| Crystal | Space group | System | Theory | Remark | Result |
|---|---|---|---|---|---|
| CdSn3Se4 (110) surface | #123 | t_film = 11.8 Å | HSE06 hybrid DFT | - | computed band-gap energy 0.7 eV |
| BaSrPd2P2 | P-3m1 | (11-20) surface, 6.2 Å film | mBEEF | - | density of electronic states g(E) within roughly 0.2 eV on either side of the Fermi level 0.738 states/eV per atom |
| SrNiSi3 | I4mm | (100) surface, 10.4 Å film | MACE-MPA-0 (machine-learned potential) | - | specific surface energy 0.9 J/m^2 |
| Ca4PBr5 | C2/m | (010) surface, 4.2 Å film | MGGAC | - | electron affinity χ 2.3 eV |
| Ra2AsI (11-20) surface | #166 | t_film = 4.9 Å | r²SCAN+D3(BJ)-ATM | - | electron affinity χ 1.7 eV |
| WPd7 | #139 | platinum-for-palladium substitution (next to 8 Pd and 4 W), site fraction 1/28 | r2SCAN meta-GGA | - | density of electronic states g(E) within roughly 0.4 eV on either side of the Fermi level 0.774 states/eV per atom |
| ordered Mg0.4Cd0.3Hg0.3S0.2Se0.8 | #6 | - | WC | - | conduction-band effective mass 0.06 mₑ |
| Ca2Pt7ZnP3 | #119 | neutral vacant platinum site (site 1 of 4), 26-atom supercell | r²SCAN+SOC | - | density of electronic states g(E) within roughly 0.4 eV on either side of the Fermi level 0.339 states/eV per atom |
| NaCl-type magnesium selenide | - | nickel-for-magnesium substitution, site fraction 1/27 | r²SCAN+rVV10 | - | total spin magnetic moment of the cell 2 μ_B; largest local spin magnetic moment μ_spin 1.454 μ_B |
| Ba2Zn4InGe3 | #115 | neutral interstitial nitrogen, 30 atoms per supercell, pure elements as reference | r2SCAN meta-GGA | - | formation energy E_f 0.8 eV |
| NbCr2Se6 | C2/m | sheet, 1 layer | r2SCAN meta-GGA | - | E_vac − E_F 5.8 eV |
| ordered Ga0.75Al0.25P0.25As0.75 | #156 | sulfur-for-phosphorus substitution, site fraction 1/4 | HSE12 | - | computed energy separation between the highest filled and lowest empty states 0.000 eV |
| NbIr3 | #221 | lead-for-iridium substitution, site fraction 1/24 | rev-vdW-DF2 | doubtful: it includes the strain energy of another functional's geometry | substitution energy E_sub 3.7 eV |
| PdNi2Ag3In9 | #156 | - | HSE06 hybrid DFT | - | density of electronic states g(E) within roughly 0.4 eV on either side of the Fermi level 0.239 states/eV per atom |
| Mg3La2Pd2 | C2/m | - | r2SCAN meta-GGA | - | density of electronic states g(E) within roughly 0.2 eV on either side of the Fermi level 0.601 states/eV per atom |
| TiMoReS6 | #8 | ultrathin sheet, 2-layer-thick film | HSEsol | - | density of electronic states g(E) within roughly 0.2 eV on either side of the Fermi level 0.110 states/eV per atom |
| FrLuS2 | - | film with its surfaces parallel to the (11-20) planes, thickness: approx. 8 Å, indexing: ordered cell, substitution: Rb for outermost Fr | HISS | - | electron affinity χ 1.7 eV |
| Nb2TaMo5W | #8 | - | r²SCAN+D3(BJ) | - | density of electronic states g(E) within roughly 0.4 eV on either side of the Fermi level 0.496 states/eV per atom |
| ordered ZrIBr0.25Cl0.75 | #1 | - | DFT-LDA | doubtful: it includes the strain energy of another functional's geometry | E_form -1.6 eV atom⁻¹ |
| CdHg3S2Te2 | Amm2 | neutral S-on-Te antisite (next to 4 Hg), 32-atom cell, from the pure elements | PET-MAD-S 1.6+D3(BJ) (machine-learned potential) | - | formation energy E_f -0.2 eV |
| CuAg2InTiSe4 | P-42m | - | SCAN | - | computed band-gap energy 1.3 eV |
| Pt2PdAl | P4/mbm | Hg substituting for Al, 1 in 8 | DFT-LDA | doubtful: it includes the strain energy of another functional's geometry | substitution energy E_sub 3.0 eV |
| ordered AlP0.5As0.5 | #1 | antimony-for-arsenic substitution (site 4 of 4), site fraction 1/8 | MACE-MPA-0 (machine-learned potential) | - | substitution energy E_sub 0.9 eV |
| AuCu5Sn5Bi | #1 | neutral gold self-interstitial, 24 atoms per supercell, pure elements as reference | DFT (PBEsol) | doubtful | formation energy E_f 0.5 eV |